FrHCl<sub>2</sub> (space group Immm, #71)
functional: r2SCAN+rVV10
m<sub>e</sub>*: 0.44 m_0

BeGeAs2 (space group I-42d)
functional: r²SCAN
m<sub>e</sub>*: 0.37 m_0

ThCN (space group C2/m)
functional: r²SCAN
m<sub>e</sub>*: 1.80 m_0

C<sub>12</sub>H<sub>14</sub>CoN<sub>4</sub>O<sub>5</sub>Se<sub>2</sub> (space group P-1, #2)
functional: r2SCAN+rVV10
m<sub>e</sub>*: 7.90 m_0

Cs<sub>2</sub>BaPaSe<sub>4</sub> (space group P2/m, #10)
functional: r2SCAN+rVV10
m<sub>e</sub>*: 4.00 m_0

C<sub>9</sub>H<sub>10</sub>BrNO<sub>4</sub>S (space group P-1, #2)
functional: r2SCAN+rVV10
m<sub>e</sub>*: 6.50 m_0

MgP2O6 (space group C2/c)
functional: r²SCAN
m<sub>e</sub>*: 0.52 m_0

Ge<sub>2</sub>Nb<sub>2</sub>O<sub>7</sub> (space group P2<sub>1</sub>, #4)
functional: r²SCAN
m<sub>e</sub>*: 2.20 m_0

RbLiSi<sub>2</sub>O<sub>5</sub> (space group P2<sub>1</sub>, #4)
functional: r²SCAN
m<sub>e</sub>*: 0.49 m_0

ordered SnSe<sub>0.75</sub>S<sub>0.25</sub> (space group Pmn2<sub>1</sub>, #31)
functional: r2SCAN+rVV10
m<sub>e</sub>*: 0.19 m_0

K<sub>2</sub>ZnPd<sub>2</sub>O<sub>6</sub> (space group C2/m, #12)
functional: r²SCAN
m<sub>e</sub>*: 2.20 m_0

Sr<sub>2</sub>Sb<sub>3</sub> (space group P2<sub>1</sub>/c, #14)
functional: r2SCAN+rVV10
m<sub>e</sub>*: 0.34 m_0

VF<sub>3</sub> (space group I4<sub>1</sub>/a, #88)
functional: r2SCAN+U
m<sub>e</sub>*: 6.00 m_0

Tl<sub>2</sub>HfBr<sub>5</sub>Cl (space group I4mm, #107)
functional: r2SCAN+rVV10
m<sub>e</sub>*: 1.40 m_0

CsYZn<sub>2</sub>Cl<sub>8</sub> (space group R-3, #148)
functional: r2SCAN+rVV10
m<sub>e</sub>*: 2.10 m_0

Na<sub>6</sub>VH<sub>8</sub> (space group Fm-3m, #225)
functional: r²SCAN
m<sub>e</sub>*: 0.96 m_0